formula, symmetry, system, method, largest local d moment surviving at long times in the paramagnet [Bohr magnetons], max. d-shell μ_inst [Bohr magnetons]
ZrNiCuAl, P-6m2, "Na substituting for Zr (8-fold site), 1 in 8", PBEsol+DMFT, 0.085, 1.010
α-Sr2VO4, #139, "Na substitutional on Sr, on 1 of 10 sublattice sites", PBEsol+DMFT, 0.646, 1.573